Calculated properties

We ran PET-OMat-S (machine-learned potential) on SnAlCr₄C₂ [P6̄m2] and found that its formation energy per atom is -0.06 eV/atom.
When Sn₃HfO₈ [P4̄2m] is calculated with r2SCAN, the formation energy per atom is -2.21 eV/atom.
We ran PBEsol on Pb₃Ru₄Si [R3] (on the lattice of Ru4Ge3Si) and found that its electronic density of states near the Fermi level (within about 0.2 eV) is 0.614 states/eV per atom.
We ran PBEsol on Hf₃Sn₃N₈ [Imm2] (on the lattice of Sn3Ge3N8) and found that its m_e* is 0.61 m0.
When InAl₇N₄P₄ [Cm] (+1% biaxial strain in the (010) plane) is calculated with LDA, the cell volume per atom is 15.2 Å^3/atom.
We ran r2SCAN on RbFeF3 [Pm-3m] (remark: not the ground state) and found that its D_calc is 4.602 g cm⁻³, its mean nearest-neighbour (NN) spacing is 2.248 Å, its cell length a is 4.152 Å and its average Fe-site bond length (6 nearest neighbors) is 2.076 Å. Measurements on it find a = 4.174 Å (perovskite).
When Ge4Si5C5 [Cm] is calculated with PBE, the electronic density of states near the Fermi level (within about 0.4 eV) is 0.164 states/eV per atom.
We ran HSE06@PBE on a sheet of Al₄Se₃S and found that its theoretical lowest direct bandgap is 2.898 eV.
We ran MACE-MPA-0 (machine-learned potential) on Ni₉PtFeMn [P3m1] (remark: without LO-TO splitting) and found that its highest phonon wavenumber at q = 0 (without LO–TO splitting) is 266 1/cm.
When Bi4O4Cl3Br [Amm2] (+3% biaxial strain in the (001) plane, other dimensions held) is calculated with PBE+D3(BJ), the ΔE vs. the undeformed cell is 18.45 meV per atom and the mean biaxial stress (tension positive) is 4.982 GPa.
We ran MEAM (force field) on 2H-SiC [P6₃mc] (started as wurtzite) and found that its G_VRH is 145.4 GPa, its Young's modulus (Voigt–Reuss–Hill average) is 360.2 GPa, its stiffness matrix element C11 is 471.5 GPa, its stiffness matrix element C12 is 219.8 GPa, its stiffness matrix element C13 is 2.05 GPa and its stiffness matrix element C33 is 672.7 GPa. Experimentally, SiC (hexagonal (α)) has a shear modulus of 192 GPa (ceramic, 293 K, high purity, hot-pressed powder). Experimentally, SiC (phase not stated) has a Young's modulus of 450 GPa (approximate).
We ran PBE on LaYAl2O6 [R32] (-3% uniaxial strain along [0001], other dimensions held) and found that its ΔE vs. the undeformed cell is 12.04 meV per atom and its σ_uniaxial (tensile > 0) is -11.86 GPa.